Simulation summary

Within r2SCAN meta-GGA, the B-S pair (interstitial B and S on Cu's site) in copper (Fm-3m, cubic) (108-site supercell) (remark: not checked against measurements; the lone B has another site of nearly the same energy; only an order of magnitude, with no vibrational entropy) is found to have a common logarithm of the equilibrium pair formation constant at 100 °C (pairs over the product of unbound solutes, each normalised per host atom, at infinite dilution) of 7.7 and a common logarithm of the equilibrium pair formation constant at 400 °C (pairs over the product of unbound solutes, each normalised per host atom, at infinite dilution) of 4.6.